## rhombohedral Ba2SrBiO6 (R-3)
DFT (r2SCAN) results
mean Ba Bader volume: 24.8 Å3
mean Sr Bader volume: 15.8 Å3
mean Bi Bader volume: 12.2 Å3
mean O Bader volume: 15.8 Å3

## rhombohedral Sc4Ir3Pt (R-3m)
DFT (r2SCAN) results
mean Sc Bader volume: 9.6 Å3
mean Ir Bader volume: 24.2 Å3
mean Pt Bader volume: 23.9 Å3